tetragonal yttrium scandium tin carbide YSc2SnC [P4/mmm, No. 123]
functional: hybrid DFT (HSE06)
theoretical E_g: 0.00 eV

B3 aluminum phosphide
functional: SCAN
theoretical E_g: 1.92 eV
measured: band gap 2.41 eV (adamantine, 300 K)

trigonal Nb3Si2Sn2Ti [P3m1, No. 156]
functional: M06-SX
theoretical E_g: 0.00 eV

monoclinic In2La2S5Se [Cm, No. 8]
functional: rev-vdW-DF2
theoretical E_g: 0.43 eV

B11 TiAu [P4/nmm], +2% biaxial strain in the (001) plane
functional: DFT-PBEsol
theoretical E_g: 0.00 eV

orthorhombic lead tin sulfide Pb4Sn3S7 [Imm2, No. 44], uniaxial [100] strain of -4.5%, laterally clamped
functional: HSE12
theoretical E_g: 0.00 eV

hexagonal manganese zinc carbide Mn3ZnC2 [P63/mmc, No. 194], spin polarization neglected
functional: hybrid DFT (HSE06)
theoretical E_g: 0.00 eV

orthorhombic cobalt nickel zirconium silicide CoNiZrSi2 [F222, No. 22], using the CoPdZrSi2 cell parameters
functional: DFT (r2SCAN)
theoretical E_g: 0.00 eV

C22H14N2 [P21/c]
functional: r2SCAN0
theoretical E_g: 3.68 eV

alpha-oxygen [C2/m, No. 12]
functional: PBEsol+SOC
theoretical E_g: 1.39 eV

trigonal sodium lithium scandium sulfide NaLiSc2S4 [P3m1, No. 156], at 8 GPa
functional: hybrid DFT (HSE06)
theoretical E_g: 2.23 eV

hexagonal intermetallic CaAu2Al [P63/mmc, No. 194]
functional: DFT (LDA)
theoretical E_g: 0.00 eV

BaCaHgP2 [P1], P1 order with 64% unlike pairs
functional: hybrid DFT (HSE06)
theoretical E_g: 1.04 eV

S [P21/c], -1% biaxial strain in the (010) plane
functional: HSE06+D3(BJ)
theoretical E_g: 3.30 eV
measured: unstrained S (native sulfur, Fddd): band gap 2.6 eV (approximate)

rhombohedral lanthanum rhodium hydride LaRhH6 [R-3m, No. 166]
functional: hybrid DFT (HSE06)
theoretical E_g: 2.68 eV

rhombohedral Ge6HfSe8 [R-3, No. 148]
functional: TASK
theoretical E_g: 1.76 eV

orthorhombic indium telluride In3Te [Imm2, No. 44]
functional: hybrid DFT (HSE06)
theoretical E_g: 0.00 eV

tetragonal intermetallic Cu5Zn4In [P4/mmm, No. 123], uniaxial [110] strain of +1.6%, laterally clamped
functional: r2SCAN+SOC
theoretical E_g: 0.00 eV

monoclinic BaCa3Ge4O12 [Pm, No. 6]
functional: mTASK
theoretical E_g: 2.69 eV

cubic magnesium cobalt gallium carbide MgCo6GaC2 [Fm-3m, No. 225], ferromagnetically ordered
functional: DFT-PBEsol
theoretical E_g: 0.00 eV

monoclinic GaIn5P4Sb2 [Cm, No. 8]
functional: DFT (r2SCAN)
theoretical E_g: 0.15 eV

trigonal Cd2PbSeTe2 [P3m1, No. 156]
functional: hybrid DFT (HSE06)
theoretical E_g: 1.10 eV

monoclinic intermetallic W2Pt4Ni3 [C2/m, No. 12], uniaxial [100] strain of +2.4%, laterally clamped
functional: DFT (r2SCAN)
theoretical E_g: 0.00 eV

rhombohedral O12Sc6Te [R-3, No. 148], at 4 GPa
functional: GLLB-SC
theoretical E_g: 6.38 eV